DFT results

| formula | symmetry | case | theory | remark | result |
|---|---|---|---|---|---|
| Cr3 Ge1 N1 | P4̄2₁m | (100) facet | DFT-PBEsol | - | electron work function 3.83 eV |
| Ca2 Ge2 Ni1 | C2/m | - | DFT-PBEsol | - | weighted surface energy of the Wulff shape 0.859 J/m2; area fraction of the dominant facet family in the Wulff shape 33 %; flatness of the minimum-surface-energy crystal shape 1.25; elongation of the equilibrium crystal shape 1.23; sphericity Ψ of the equilibrium particle shape 0.90; formation energy E_f of 5 nm NPs -0.490 eV/atom |
| Ca2 O8 Sn3 | R3̄m | - | r2SCAN+U, scaled to measurement | - | Mn²⁺ emission energy (r2SCAN+U) 1.98 eV |
| Se1 Sn3 | Pmm2 | (010) facet | RPBE | - | surface formation energy 0.15 J/m2 |
| pyrochlore dysprosium stannate | - | neutral O-site vacancy (VO), O-rich | DFT-r2SCAN | - | defect formation energy 4.19 eV |
| As2 Ba1 Mg2 O8 | R3̄ | - | DFT-r2SCAN | - | computed bandgap energy 4.58 eV |
| Ga1 Ir1 La2 | Amm2 | - | DFT-r2SCAN | - | density 8.68 g/cm3; formation energy with respect to competing phases 64 meV per atom; cohesive energy (E_coh) 5.17 eV/atom; density of states at the Fermi level 0.71 per eV per atom |
| As3 Ge2 P1 Zn2 | C2 | - | G0W0 from r2SCAN (with r2SCAN's spin-orbit coupling added) | - | minimum vertical band gap from one-shot GW with spin-orbit coupling 1.31 eV; smallest vertical gap minus band gap by single-shot GW including spin-orbit effects 0.00 eV |
| Cu1 Na1 O1 | I4/mmm | - | r2SCAN+U | - | computed minimum vertical gap between the valence and conduction bands 2.05 eV |
| LaHfN2 | R-3m | - | DFT-r2SCAN | - | formation energy -1.78 eV/atom |
| Bi1 O7 Sr4 | P2₁ | - | r2SCAN+rVV10 | the magnetic order is undecided | maximum local magnetic moment 0.79 Bohr magnetons; magnetisation μ_0M 0.06 T; E(lowest non-FM order) − E(FM) 0.0 meV per magnetic atom |
| B3 Fe1 Mo3 | Cmcm | (130) facet | DFT-r2SCAN | - | N₂ adsorption energy ΔE_ads in the molecular state from r2SCAN -1.17 eV |
| LaUO4 | R-3m | - | DFT-r2SCAN | - | maximum local magnetic moment 0.85 Bohr magnetons; magnetisation μ_0M 0.00 T; E(lowest non-FM order) − E(FM) -2 meV per magnetic atom |
| SrCaSi | Pnma | - | the study of doping limits (r2SCAN+rVV10, against HSE06's band edges) | - | n-type doping limit below the conduction band minimum -0.769 eV; p-type doping limit above the VBM -0.28 eV |
| Ni2ScSbO6 | R3 | - | DFT-r2SCAN | - | net spin moment 0.00 μ_B/atom |
| FeCo4Al | P3m1 | - | DFT-r2SCAN | - | spin polarization of the current (negative for minority spin) 78 %; minimum directional plasma frequency 5.54 eV; ħω_p (largest principal component) 6.51 eV; product of bulk resistivity and electron mean free path 9.6 10⁻¹⁶ Ω m²; ρ_0λ along the optimal transport axis 9.5 10⁻¹⁶ Ω m²; resistivity times electron mean free path along the axis where the product is largest 9.8 10⁻¹⁶ Ω m² |